formula	symmetry	functional	mean atomic volume [A^3/atom]
AgGa3Al	P63mc, no. 186	r²SCAN	17.0